DFT results

r2SCAN gives Ba2NiZn3Ge4 in P-4m2 an optical dielectric constant (real part, 633 nm) of 3.7 and an imaginary part of the dielectric constant at a wavelength of 633 nm of 13.

r2SCAN predicts that SrPdGa2 in R-3m has an optical dielectric constant (real part, 633 nm) of -5.0 and an imaginary part of the dielectric constant at a wavelength of 633 nm of 5.2.

r2SCAN predicts that La2YMg6 in P6/mmm has an optical dielectric constant (real part, 633 nm) of -12 and an imaginary part of the dielectric constant at a wavelength of 633 nm of 18.

r2SCAN gives B2 ScRu in Pm-3m an optical dielectric constant (real part, 633 nm) of 3.7 and an imaginary part of the dielectric constant at a wavelength of 633 nm of 6.4.

r2SCAN predicts that Y4IrSn3 in Pmm2 has an optical dielectric constant (real part, 633 nm) of -0.41 and an imaginary part of the dielectric constant at a wavelength of 633 nm of 13.

r2SCAN predicts that Tb2Al in Pnma has an optical dielectric constant (real part, 633 nm) of -0.07 and an imaginary part of the dielectric constant at a wavelength of 633 nm of 19.

r2SCAN predicts that Ag6GaSn in P4/mmm has an optical dielectric constant (real part, 633 nm) of -19 and an imaginary part of the dielectric constant at a wavelength of 633 nm of 5.4.

r2SCAN gives La10Ga3Bi3 in P-62m an optical dielectric constant (real part, 633 nm) of 0.41 and an imaginary part of the dielectric constant at a wavelength of 633 nm of 16.

r2SCAN gives Ni2RhZn4 in I4/mmm an optical dielectric constant (real part, 633 nm) of -9.5 and an imaginary part of the dielectric constant at a wavelength of 633 nm of 18.

r2SCAN predicts that ordered Ba0.5Sr0.5Pt4B in P6/mmm has an optical dielectric constant (real part, 633 nm) of -1.1 and an imaginary part of the dielectric constant at a wavelength of 633 nm of 22.

r2SCAN gives SrCo2Ga in R-3m an optical dielectric constant (real part, 633 nm) of -1.8 and an imaginary part of the dielectric constant at a wavelength of 633 nm of 13.

r2SCAN predicts that Rh2WO6 in P42/mnm has an optical dielectric constant (real part, 633 nm) of 14 and an imaginary part of the dielectric constant at a wavelength of 633 nm of 8.7.

r2SCAN predicts that IrPt3Sn4 in P2/m has an optical dielectric constant (real part, 633 nm) of -8.1 and an imaginary part of the dielectric constant at a wavelength of 633 nm of 12.

r2SCAN predicts that Au6GaSi in P-1 has an optical dielectric constant (real part, 633 nm) of -20 and an imaginary part of the dielectric constant at a wavelength of 633 nm of 21.

r2SCAN predicts that CaCuIn2 in Cmcm has an optical dielectric constant (real part, 633 nm) of -0.25 and an imaginary part of the dielectric constant at a wavelength of 633 nm of 21.

r2SCAN predicts that ScHfZrRh in P4mm has an optical dielectric constant (real part, 633 nm) of -2.3 and an imaginary part of the dielectric constant at a wavelength of 633 nm of 20.

r2SCAN gives palladium diarsenide (PdAs2) in Pa-3 an optical dielectric constant (real part, 633 nm) of 12 and an imaginary part of the dielectric constant at a wavelength of 633 nm of 34.

r2SCAN predicts that CuAu7Ga2Sb2 in I4/mmm has an optical dielectric constant (real part, 633 nm) of -19 and an imaginary part of the dielectric constant at a wavelength of 633 nm of 17.

r2SCAN predicts that PdPtAuZn in F-43m has an optical dielectric constant (real part, 633 nm) of -5.2 and an imaginary part of the dielectric constant at a wavelength of 633 nm of 18.

r2SCAN predicts that Sr2Cu3AgP4 in P-4m2 has an optical dielectric constant (real part, 633 nm) of 1.7 and an imaginary part of the dielectric constant at a wavelength of 633 nm of 4.6.

r2SCAN predicts that Hf3Mo3As2P in P-62m has an optical dielectric constant (real part, 633 nm) of 19 and an imaginary part of the dielectric constant at a wavelength of 633 nm of 20.

r2SCAN gives LaMg4Sn2 in P42/mnm an optical dielectric constant (real part, 633 nm) of -3.2 and an imaginary part of the dielectric constant at a wavelength of 633 nm of 23.

r2SCAN+rVV10 gives Ba2Pt3AgBi4 in P-4m2 an optical dielectric constant (real part, 633 nm) of 0.46 and an imaginary part of the dielectric constant at a wavelength of 633 nm of 10.

r2SCAN+rVV10 gives CuTeSe2 in Cm an optical dielectric constant (real part, 633 nm) of 5.4 and an imaginary part of the dielectric constant at a wavelength of 633 nm of 13.

r2SCAN gives Sc3Zn3N in Fd-3m an optical dielectric constant (real part, 633 nm) of -4.1 and an imaginary part of the dielectric constant at a wavelength of 633 nm of 15.

r2SCAN predicts that ThCr2Si2-type YbIr2Si2 has an optical dielectric constant (real part, 633 nm) of 0.66 and an imaginary part of the dielectric constant at a wavelength of 633 nm of 13.

r2SCAN predicts that YbCu2 in P63/mmc has an optical dielectric constant (real part, 633 nm) of -9.9 and an imaginary part of the dielectric constant at a wavelength of 633 nm of 13.

r2SCAN predicts that Sr2Zn15Al2 in R-3m has an optical dielectric constant (real part, 633 nm) of -12 and an imaginary part of the dielectric constant at a wavelength of 633 nm of 44.

r2SCAN predicts that TmCu2In in Fm-3m has an optical dielectric constant (real part, 633 nm) of 0.30 and an imaginary part of the dielectric constant at a wavelength of 633 nm of 17.

r2SCAN gives ordered Hf0.5Zr0.5Ta2 in F-43m an optical dielectric constant (real part, 633 nm) of 6.9 and an imaginary part of the dielectric constant at a wavelength of 633 nm of 24.

r2SCAN gives Ca5LaAu6 in Cmmm an optical dielectric constant (real part, 633 nm) of -7.3 and an imaginary part of the dielectric constant at a wavelength of 633 nm of 5.4.

r2SCAN gives Ba2Pd4GaSn in P-3m1 an optical dielectric constant (real part, 633 nm) of -1.7 and an imaginary part of the dielectric constant at a wavelength of 633 nm of 7.4.